| Compound | Case | Functional | Remark | Result |
|---|---|---|---|---|
| Si(001)-(2×1):H surface, apart from the reacting sites | reaction GeH3* + H* → GeH2* + H2(g) (elimination from an adsorbed fragment; the group's H leaves with the other site's H) at neighbouring atoms of two dimers in one row (Si-GeH3 and Si-H), 2.36 nm² simulation cell | ωB97M-V//r2SCAN+rVV10 | not checked against measurements | E_act 3.11 eV; reverse barrier from the adsorbed products 1.92 eV |
| hydroxylated (0001) surface of α-quartz SiO2 with 9.7 geminal Si-OH groups per nm² | etch step (*O)2SiCl2 + Cl2(g) → (*O)SiCl3 + *OCl (Cl2 breaking the Si-O back bond), lateral cell size: 1.44 nm² | HSE06-D3(BJ)//r2SCAN+rVV10 with a CCSD(T) cluster correction | r2SCAN+rVV10 missed its lab check on barriers; a lower path may exist | activation barrier relative to the adsorbed reactants 3.26 eV; relative TS energy (separated reactants = 0) 3.02 eV; reverse barrier 0.55 eV; E_a,overall (largest value of later-state energy minus earlier-state energy) 3.26 eV |